Simulation summary

| Crystal | Symmetry | Case | Theory | Remark | Result |
|---|---|---|---|---|---|
| dried a-SiO2 slab with a free OH coverage of 1.4 nm⁻² and strained Si exposed at the surface | - | C atom (in C4H12NSi; bonded to 2 H, N and C; one of 2 alike) of reacted SiH2(NEt2)2 (split into C4H12NSi (on O) and C4H10N (on Si)), adsorbate coverage of 0.69 per nm² | HSE06 ΔSCF on r2SCAN+rVV10 geometries | not checked against measurements; one small patch, and a learned potential made the glass; the surface is metastable, as it has a lower form; other products may be lower | core-level C 1s binding-energy shift (relative to C bonded to 2 H, N and C in gaseous SiH2(NEt2)2) 0.25 eV |
| atomic H adlayer on Co/Si-terminated CoSi2(110) | - | A = 1.21 nm² | optB88-vdW//rev-vdW-DF2 | not checked against measurements | mean energy of formation per adsorbate from H2(g) at 17.3 per nm² -0.19 eV; mean energy of formation per adsorbate from H2(g) at 19.8 per nm² -0.11 eV |
| Al | Fm-3m, No. 225 | pair of substitutional ruthenium (replacing aluminum) and interstitial oxygen atoms, 108-atom host supercell, defects separated by 2.23 Å, no host atom adjacent to both, 3 aluminum atoms next to the oxygen | r2SCAN meta-GGA | - | relaxation volume change ΔV_rel on pairing 3.8 Å^3; largest displacement among the host lattice atoms 0.13 angstrom; QTAIM atomic charge q(Ru) -3.04 e; minimum Ru-Al distance 2.54 angstrom; offset Δr(Ru) from the lattice site 0.37 angstrom; QTAIM atomic charge q(O) -1.72 e |
| B3 AlP | - | W_Al defect, defect charge +1, spin moment 2 μB, concentration 1·10²⁰ cm⁻³, neglecting scattering by free electrons and holes | HSE06 (partly with r2SCAN force constants) + T-matrix and Boltzmann transport | the same calculation in r2SCAN missed its lab check on dopants that give free carriers; the defect's scattering is probably a little low; leaves out scattering by the defect's spin or reorientation | lattice thermal conductivity κL at 200 K 47.8 W m-1 K-1; lattice thermal conductivity κL at 400 K 30.3 W m-1 K-1; lattice thermal conductivity κL at 600 K 22.4 W m-1 K-1 |
| clean TiN(100) | - | reaction Ru(tmm)(CO)3 → Ru(tmm)(CO)2* + CO* (Ru(tmm)(CO)3 = tricarbonyl(trimethylenemethane)ruthenium) at a full inhibitor layer of aniline (bound by aniline → C6H6N* + ½ H2; 4.5 per nm²), 1.78 nm² periodic slab, gas held at 10 Pa | transition-state theory on rev-vdW-DF2//r2SCAN+rVV10 | not checked against measurements; from a constrained structure, not a true saddle; its electronic state is in doubt; the inhibitors move aside, over an unknown barrier; with estimated vibrations | Arrhenius activation energy for reaction from the adsorbed state (250 °C) 4.92 eV; lg(k/s⁻¹) for the reaction starting from the adsorbed state, 250 °C -36.1; log10 of the reactive uptake coefficient at 250 °C -51.4 |
| lithium–oxygen neutral-atom pair in isolation | - | lowest electronic state located, positive if the negative end points away from O | scalar-relativistic r2SCAN | - | dipole moment with the atoms 1.2 Å apart -4.09 D; dipole moment with the atoms 1.3 Å apart -4.50 D |
| a-InGaO (In:Ga = 1:5) | - | O atom (bonded to 1 In and 2 Ga; 3.62 Å from the defect) at interstitial H (charge +1; as a hydroxyl; nearest metals Ga at 2.3 Å, Ga at 2.4 Å, Ga at 2.5 Å, In at 3.1 Å and In at 3.2 Å) | r2SCAN meta-GGA | not checked against measurements; a learned potential made the glass; without the cell's charged background, about 0.2 eV higher per unit of positive charge; with the core hole its sign may differ | O 1s XPS binding energy shift (initial-state approximation) referenced to the mean of all O sites in the defect-free film 0.21 eV; initial-state O 1s core-level shift (CLS) from the same atom's binding energy in the pristine structure 0.13 eV |
| tetragonal MoB | - | DFT-r2SCAN optimised crystal structure | LAK | - | ρλ along the a axis at constant λ 9.18 ×10⁻¹⁶ Ω m²; c-axis ρ₀λ figure of merit in the constant-mean-free-path approximation 14.1 ×10⁻¹⁶ Ω m²; ρλ product (constant mean free path, from the direction-averaged conductivity) 10.4 ×10⁻¹⁶ Ω m² |
| free-standing single layer of 1T-SnS2 with one adsorbed gold atom | - | - | HSE06 hybrid DFT | such values missed their lab check | E(0/+1) - E_VBM 1.83 eV; donor ionization energy (0/+1) 0.69 eV; (+1/0) transition level referenced to vacuum -5.61 eV |
| Sn interstitial in hydrogenated amorphous silicon carbonitride (a-SiCN:H, 39 at.% H) | - | total cell charge +2, mean over cells of the lowest-energy site | r2SCAN meta-GGA | this method missed its lab check; the glass is a bond-switching model | separation of the tin atom from its closest neighbor 2.29 angstrom |
| gas-phase reaction W(NtBu)2(OEt)2 → W(NtBu)2(OEt) + OEt | - | - | ωB97M-V//PBE0-D3(BJ) | not checked against measurements | enthalpy of bond dissociation at 298 K 414.7 kJ/mol; reaction Gibbs free energy at 298 K and 1 bar 348 kJ/mol; reaction Gibbs free energy at 500 K and 1 bar 300 kJ/mol; reaction Gibbs free energy at 700 K and 1 bar 252 kJ/mol |
| wurtzite CdSe | P63mc | interstitial N | DD-RSH-CAM | a lower state may be missing; this method missed its lab check on levels | ZPL position for hole capture by a center of charge 0 1.22 eV; E_rel (h⁺ capture at q = 0) 0.64 eV; mean energy of the phonons coupled to hole capture by a centre of charge 0 46 meV; classical barrier for nonradiative hole capture in charge state 0 0.13 eV; emission peak energy for radiative hole capture in charge state 0 0.58 eV; 300 K emission peak width (FWHM) for capture of a VBM hole by the 0 charge state 0.48 eV |
| Al-adatom-stabilized clean AlN(0001)-(2×2) surface | - | reaction GeH4(g) → GeH3* + H* (dissociative adsorption; GeH3 goes to the Al rest atom and H to the Al adatom) at an adatom and the nearest rest atom (bare Al and bare Al), surface supercell of 1.00 nm² | ωB97M-V//r2SCAN+rVV10 | not checked against measurements; one fragment hasn't reached its own site; other bonds change too; the product isn't quite the equation's | E_rxn (product vs. separated reactants) -1.64 eV |
| electron-induced dipolar dissociation of gaseous GeH2(NH2)2 into GeH2(NH2)⁺ and NH2⁻ | - | - | r2SCAN-D4//ωB97X-D3(BJ) | not checked against measurements | thermochemical threshold at 0 K 9.76 eV |
| reaction RhCp(CO)2* + O* → Rh(CO)2* + cyclo[CH(O)CHCHCHCH]* on Rh(111) precovered with 5.1 O per nm² | - | A = 1.57 nm² | harmonic transition-state theory on optB88-vdW//rev-vdW-DF2 | the same calculation in rev-vdW-DF2 missed its lab check on clean surfaces' barriers; the barrier may be too low, as DFT didn't follow the whole path; DFT didn't follow the whole path; may be too fast, as any rise to the separated fragments isn't counted | log₁₀(k1/s⁻¹), forward step, per site with θ = 1 for each adsorbed reactant, T = 200 °C -10.3; log₁₀(k1/s⁻¹), forward step, per site with θ = 1 for each adsorbed reactant, T = 300 °C -6.1; log₁₀(k1/s⁻¹), forward step, per site with θ = 1 for each adsorbed reactant, T = 400 °C -3.2 |
| AlN, layered hexagonal, buckling suppressed by constraint, Gd dopant on 16.7% of cation sites | - | epitaxial constraint: wurtzite-phase (0001), biaxial strain -2%, single quasirandom configuration, Al40Gd8N48 | DFT-LDA | not checked against measurements | energy relative to the wurtzite film 536.0 meV per formula unit |